Simulation summary

polar orthorhombic (Pca21) HfO2 with Ce on 9.38% of the cation sites, stress-free, one quasi-random Hf29Ce3O64 cell, uniform polarization reversal through the tetragonal structure
functional: HSE06 on r2SCAN+rVV10 geometries
calculated band gap (at the transition state): 4.0 eV

grain-boundary diffusion of Cu along the (11-21)[1-100] symmetric tilt boundary of hcp Ru
functional: DFT-r2SCAN
remark: this method missed its lab check
migration barrier of the pair of substitutional Cu and a vacancy on Ru sites (along [1-100]): 1.39 eV
migration barrier of the pair of substitutional Cu and a vacancy on Ru sites (along [11-2-6]): 1.39 eV

Mo(110) with adsorbed Si(CH3)3
functional: rev-vdW-DF2
remark: this method missed its lab check
formation energy (against CH4(g), SiH4(g) and H2(g)): -0.51 eV

Cl-doped amorphous Ga-Zn-O (one Cl_O, Ga:Zn = 1:2), at an O position whose bonds to Zn were 1.90, 1.92, 1.95 and 2.04 Å long before the defect was created
functional: HISS
remark: a learned potential made the glass; not checked against measurements; one site in one model; includes a lasting rearrangement of the glass
reaction energy of filling the O vacancy (negative if favourable) (from ½Cl2, charge 0 when empty and +1 when filled, Fermi level at the conduction band minimum): -1.42 eV
reaction energy of filling the O vacancy (negative if favourable) (from ½Cl2, charge +2 when empty and +1 when filled, Fermi level at the conduction band minimum): -2.74 eV

isolated neutral Nb–La atom pair, lowest-energy electronic solution found, vs. two non-interacting atoms
functional: scalar-relativistic PBE0
remark: not checked against measurements
interaction energy (0.35 Å apart): 8700.1 eV
interaction energy (0.4 Å apart): 5982.2 eV
interaction energy (0.45 Å apart): 4301.1 eV
interaction energy (0.5 Å apart): 3183.9 eV
interaction energy (0.6 Å apart): 1811.4 eV
interaction energy (0.7 Å apart): 1045.1 eV

silicon-I, substitutional Nb impurity, charge-state-specific ground-state geometry
functional: DFT-HSE06
lowest principal value of the elastic dipole (positive if it expands the crystal) (charge +1, Fermi level at the valence band top): -10.7 eV
middle principal value of the elastic dipole (positive if it expands the crystal) (charge +1, Fermi level at the valence band top): 5.5 eV
highest principal value of the elastic dipole (positive if it expands the crystal) (charge +1, Fermi level at the valence band top): 5.5 eV

OH-terminated amorphous Al2O3 (7.2 OH nm⁻²), reaction Mo(CO)6 → Mo(CO)5* + CO at a full inhibitor layer of isopropanol (bound by iPrOH + OH* → C3H7O* + H2O; 3.6 per nm²), less one molecule per cell,, lateral cell area: 1.11 nm²
functional: r2SCAN+rVV10
remark: one patch of a glass that a learned potential made; the slab has a lower form
Bader charge of the reacting O atom at the transition state: -1.41 e
Bader charge of the reacting Mo atom at the transition state: 1.43 e
Bader charge of the reacting C atom at the transition state: 1.15 e

α-quartz SiO2 (P3221), interstitial N, charge -2, spin 1/2, about C1 symmetry, nucleus: Si with 4 O at 1.58 to 1.63 Å, 4.13 Å from the atom with the most spin
functional: PBEsol on HSE06 geometries
remark: this charge is never the stable one
net spin on the atom (in its Voronoi cell): 0.000 electrons

clean Si(001)-2x1 with its in-plane lattice constant changed by +1.5%, reaction Ge (second layer) + Si (top layer) → Ge (top layer) + Si (second layer) (direct exchange between the top two layers; the two bonded atoms swap places directly, with no adatom or vacancy to help), 2.44 nm² slab cell
functional: HSE06-D3(BJ)//r2SCAN+rVV10
remark: not checked against measurements; a bare dimer is flat rather than buckled in some state; a higher saddle may lie on the way; on this stretched face a flat dimer may be lower
activation barrier: 1.91 eV
reverse barrier: 2.20 eV

HfO2/SiO2 (La-doped) on Si(001), model's 3 O atoms bonded to one Hf, one La and one Si in the amorphous SiO2 on the channel's lower face in a stack
functional: PBEsol on HSE06 geometries
remark: atoms' shifts narrowly missed their lab check; one small model of the interface; includes this model's interface dipole
mean initial-state O 1s binding-energy shift (relative to the mean line inside the amorphous SiO2 on the channel's upper face): -0.56 eV
lowest initial-state O 1s binding-energy shift (relative to the mean line inside the amorphous SiO2 on the channel's upper face): -1.09 eV
highest initial-state O 1s binding-energy shift (relative to the mean line inside the amorphous SiO2 on the channel's upper face): -0.10 eV

AlN (wurtzite), Sc content 50% of cation sites, (0001) epitaxial film, -3% biaxial strain, alloy modeled by one Al24Sc24N48 SQS
functional: r2SCAN+rVV10
remark: not checked against measurements
static permittivity perpendicular to c (at fixed strain): 9.91
static permittivity along c (at fixed strain): 13.45

low-density amorphous InGaZnO4 (5.53 g/cm³), Zn atom (bonded to 5 O; 3.66 Å from the defect) at an O vacancy (charge +2; the missing O was bonded to 2 In and 1 Zn; nearest metals In at 2.2 Å, In at 2.4 Å, Zn at 2.6 Å, Zn at 3.7 Å and Zn at 3.7 Å)
functional: LAK on r2SCAN geometries
remark: such values missed their lab check; a learned potential made the glass; the sign means little, as η is near 1
quadrupole coupling C_Q of ⁶⁷Zn: 11.6 MHz

gallium arsenide (F-43m), tensile axis ∥ [221], all other σij = 0
functional: DFT-r2SCAN
Young's modulus (at small strain): 131 GPa

C (Fd-3m), interstitial N, in its lowest form at each charge
functional: DFT-r2SCAN
relaxation volume (charge 0): 10.1 Å³
slope of the formation energy with tensile biaxial strain in the (001) plane (charge 0, minimum over orientations): -698 meV/%
slope of the formation energy with tensile biaxial strain in the (001) plane (charge 0, maximum over orientations): -120 meV/%
slope of the formation energy with tensile strain under uniaxial stress along [110] (charge 0, minimum over orientations): -344 meV/%
slope of the formation energy with tensile strain under uniaxial stress along [110] (charge 0, maximum over orientations): -50 meV/%

Si_Hf in the Mo(110)–m-HfO2(010)–Mo(110) capacitor stack, distance to the outermost electrode plane 2.9 Å, interface 1, neighbours: 1 Mo, 5 O, sheet density 9.4×10¹³ cm⁻²
functional: DFT-HSE06
remark: one site in one model; includes another atom's leaving its site
number of Bader electrons that the electrode gains from the defect: -0.84
Bader charge of the Si atom: 1.98 e

amorphous-phase In2O3, In atom (bonded to 5 O; 3.50 Å from the defect) at interstitial H (charge -1; as H on metal; nearest metals In at 1.8 Å, In at 2.0 Å, In at 2.8 Å, In at 3.2 Å and In at 3.3 Å)
functional: DFT-r2SCAN
remark: not checked against measurements; a learned potential made the glass; usually not the lowest form at this charge; without the cell's charged background, about 0.2 eV higher per unit of positive charge; with the core hole its sign may differ
initial-state In 1s binding-energy shift (relative to its element's mean in the defect-free film): -0.13 eV
initial-state In 1s binding-energy shift (relative to the same atom without the defect): -0.14 eV